Simulation summary

Task: estimate the DFT-LDA result for TiCrCoNiSb₂ [R3m] (periodic 1/1 multilayer).
Answer: net moment 0.5 μB/atom

Q: What does WC give for Ni₄Co [I4/m]?
A: The net moment is 0.8 μB/atom.

Task: estimate the GGA-PBE result for CaFeO₂ [P4/mmm].
Answer: net moment 0.7 μB/atom

Q: What does HSE give for a free-standing 2D crystal of CrPCl (2L, θ = 180°, P atop Cl)?
A: The net moment is 0.7 μB/atom.

Q: What does SCAN give for ZrTiCl₂F₂ [P-6m2] (periodic 1/1 multilayer) (remark: doubtful)?
A: The net moment is 0.4 μB/atom.

Task: estimate the GGA-PBEsol result for Co₃Ir [P6₃/mmc].
Answer: net moment 1.3 μB/atom

Q: What does GGA-PBEsol give for Ag₄CoCuSn₂ [Pm] (periodic 1/1 multilayer)?
A: The net moment is 0.1 μB/atom.

Q: What does TPSS give for BaSrTiRuO6 [P4mm] (1 + 1 superlattice) (remark: doubtful)?
A: The net moment is 0.1 μB/atom.

Task: estimate the GGA-PBEsol result for MnFePtNi [P4mm].
Answer: net moment 1.8 μB/atom

Q: What does GGA-PBE give for FeMo [Pm-3m] (periodic 1/1 multilayer)?
A: The net moment is 1.0 μB/atom.

Q: What does GGA-PBEsol give for ErAu [Cmcm]?
A: The net moment is 1.2 μB/atom.

Task: estimate the GGA-PBE result for Co₆AgIr [P-3m1] (periodic 2/2 multilayer).
Answer: net moment 1.3 μB/atom

Q: What does DFT-LDA give for YFeCuNi3 [P-6m2]?
A: The net moment is 0.5 μB/atom.

Q: What does LAK give for Cu₂AlInO₄ [P3m1] (periodic 1/1 multilayer)?
A: The net moment is 0.2 μB/atom.

Task: estimate the revPBE result for Fe2PtPd [Pmmm].
Answer: net moment 1.6 μB/atom

Q: What does r2SCAN+rVV10 give for a free-standing 2D crystal of iron(II) bromide (FeBr₂)?
A: The net moment is 1.3 μB/atom.